Within DFT (LDA), neutral antisite Se on the Ga sublattice (SeGa) (next to 1 Ga and 3 Se) in a sheet of ordered GaTe₀.₅Se₀.₅ (36-atom host supercell) (remark: doubtful) is found to have an electron work function of 5.42 eV.
Within HSE06@PBE, a sheet of Mo2S3Te (Cm) (1 layer) (remark: doubtful) is found to have a CBM depth below vacuum of 4.17 eV.
Within DFT-PBEsol, Bi substituting for Mg (site 2 of 2) in Mg2SnSiN4 (I-4) (1 in 8) (remark: doubtful: it includes the strain energy of another functional's geometry) is found to have an energy of substitution of 5.08 eV.
Within DFT-PBEsol, a 2D sheet of Mg₂CaCl₆ is found to have a valence band maximum below the vacuum level of 8.21 eV.
Rb2NiO2 (I4/mmm) was studied in DFT-HSE06, where its total magnetic moment per atom equals 0.40 Bohr magnetons per atom.
AlInO₃ (C2/m) was studied in SevenNet-l3i5 (machine-learned potential), where its atomic volume equals 12.2 Å³ per atom.
Within PET-MAD-S 1.6 (machine-learned potential), Cs₂LiGaH₅F (Cm) is found to have a maximum phonon frequency at Γ (simulation cell) of 1685 cm^-1.
Within optB88-vdW, As substituting for Se in wurtzite CdSe (P63mc) (1 in 18) (remark: doubtful) is found to have a net spin magnetic moment per cell of 0.354 μB and a maximum atom-resolved spin moment of 0.117 μB.
ordered Hf₀.₅Ti₀.₅Si (Pmn2₁) was studied in PW91, where its density of states within about 0.2 eV of the Fermi energy equals 0.277 states/eV per atom.
Within DFT-PBEsol, neutral O in an interstitial position (Oᵢ) in AlB2-type TiB₂ (P6/mmm) (24-site supercell, μ_B at the B-rich limit) is found to have a formation energy E_f of 2.52 eV.
Within MACE-MPA-0 (machine-learned potential), In5AsSb4 (R3m) is found to have an incompressibility of 42 GPa.
Within EAM (force field), a TaW(110) slab (Cmme) (7.9 Å thick layer) is found to have a surface energy per unit area of 2.63 J m-2.
Within DFT-PBEsol, Ga₃AsSb₂ (Imm2) is found to have an a of 4.228 Å, a lattice parameter b of 12.67 Å, a c of 5.965 Å, a volumetric mass density of 5.484 g cm⁻³, an average nearest-neighbour interatomic distance of 2.529 Å and a minimum interatomic distance of 2.468 Å.
ordered ZnS₀.₅Se₀.₅ (P6₃mc) was studied in PBE0@PBE, where its theoretical electronic band gap equals 3.40 eV.
Within DFT-r2SCAN, Hf substituting for Y (site 1 of 3) in Y3Sc4N7 (R3m) (11.1% Hf) is found to have an a of 3.293 Å, a c of 56.36 Å, an average distance from the impurity site to the 6 nearest atoms of 2.254 Å and a change in average atomic volume of -1.301 %.
Within PW91, a bcc Mo(001) slab (11.0 Å thick layer) is found to have a density of states within about 0.2 eV of the Fermi energy of 0.966 states/eV per atom.